Calculated properties

Compound, Space group, System, Functional, Remark, e²qQ/h of ²⁷Al [MHz], Spin-up minus spin-down electron count in the atom's Voronoi cell [electrons]
α-aluminium oxide, R-3c, "Al monovacancy, charge -2, spin 1/2, about C1 symmetry, nucleus: Al with 6 O at 1.83 to 1.95 Å, 1.87 Å from the atom with the most spin", DD-PBE0 on HSE06 geometries, -, -1.74, -0.007
wurtzite aluminum nitride, P63mc, "P-on-Al substitution, charge -3, spin 1/2, about C1 symmetry, nucleus: Al with 4 N at 1.86 to 1.96 Å and 1 P at 2.43 Å, 2.43 Å from the atom with the most spin", PBEsol on HSE06 geometries, this charge is never the stable one, -5.12, 0.076